[r2SCAN+rVV10] Ag₂SiTe₄ (I-42m, No. 121): formation energy = 0.02 eV per atom
[r²SCAN] NbNi2 (I4/mmm): elastic constant (C11) = 271 GPa, elastic constant (C12) = 221 GPa, elastic constant (C13) = 147 GPa, elastic constant (C33) = 392 GPa, elastic constant (C44) = 76.0 GPa, elastic constant (C66) = 128 GPa